* tetragonal lanthanum palladium platinum germanide (LaPd2PtGe) (I4mm): r2SCAN meta-GGA mean Bader atomic volume of lanthanum 20.6 Å3, mean Bader atomic volume of palladium 18.9 Å3, mean Bader atomic volume of platinum 22.7 Å3, mean Bader atomic volume of germanium 15.6 Å3
* tetragonal La-Mg-Cu compound La3MgCu2 (P4/mmm): r2SCAN meta-GGA interband contribution to ε2 at 3 eV 8.0, interband contribution to ε2 at 5 eV 6.3
* triclinic ordered Sb2Se0.75S2.25 (P-1): HSE06 hybrid DFT computed minimum direct energy gap 1.80 eV, computed fundamental gap including spin–orbit effects 1.63 eV, computed SOC-corrected minimum direct gap 1.73 eV
* Sr2GeAs2 (P21/c): r²SCAN+rVV10 formation energy from the elements -1.05 eV atom⁻¹